Simulation summary

r2SCAN gives GeSi7 [Pmm2] a mean atomic volume of 20.4 Å³/atom. rev-vdW-DF2 gives Ge₂SSe [Pmn2₁, no. 31] ((010) plane strained biaxially by +1.6%) a mean atomic volume of 22.9 Å³/atom. PBEsol gives B2 CoAl [Pm3̄m, no. 221] (under uniaxial strain of +2.25% in the [001] direction, other dimensions fixed) a density of states N(E) averaged over approximately E_F ± 0.2 eV of 0.434 states/eV per atom, a strain energy of 5.257 meV per atom and a uniaxial stress σ (positive in tension) of 6.226 GPa. PBE predicts that HfWTi₂C₄ [C2/m, no. 12] has a distance from tungsten to the closest atom in its first coordination shell of 2.189 Å and a maximum first-shell bond length around tungsten of 2.202 Å. PBEsol gives AuInSn₂ [P4mm, no. 99] ((001) plane strained biaxially by +1%) a direction-averaged in-plane stress σ_ip (positive for tension) of 0.357 GPa. vdW-DF2 predicts that NiSi [P6₃/mmc, no. 194] (input structure: wurtzite (B4)) has a density of states N(E) averaged over approximately E_F ± 0.2 eV of 0.604 states/eV per atom and a total energy with respect to the P213 structure of 124.7 meV per atom. r2SCAN predicts that Pb₃ZrPtS₇ [I4mm, no. 107] (remark: doubtful: it includes the strain energy of another functional's geometry) has a formation energy from the elements of -0.65 eV per atom. rev-vdW-DF2 gives SnGe₃Se₄ [Pm, no. 6] a cell parameter a of 4.417 Å, a lattice constant b of 3.963 Å, a unit cell dimension c of 11.21 Å, a volumetric mass density of 5.521 g/cc, a mean NN distance of 2.615 Å and an interaxial angle β in the conventional cell of 90.41 deg.